PBEsol run on L12 Ru₃Nb [Pm3̄m, No. 221] finished: average DOS within approximately ±0.2 eV of the Fermi level = 1.090 states/eV per atom, average electron speed at the Fermi level = 4.977 10⁵ m/s, Hill shear modulus = 142.5 GPa, VRH-averaged elastic modulus E = 368.7 GPa, elastic stiffness constant C11 = 423.9 GPa, elastic stiffness constant C12 = 234.6 GPa
r²SCAN run on AlCu [P-6m2] finished: average DOS within approximately ±0.2 eV of the Fermi level = 0.214 states/eV per atom, average electron speed at the Fermi level = 8.692 10⁵ m/s